crystal  symmetry  method  magnetic moment [μB/atom]
Ca2Ir3Ge5  C2/c  r2SCAN meta-GGA  0.00
Y2Ni2O7  Fd-3m  r2SCAN+U+rVV10  0.00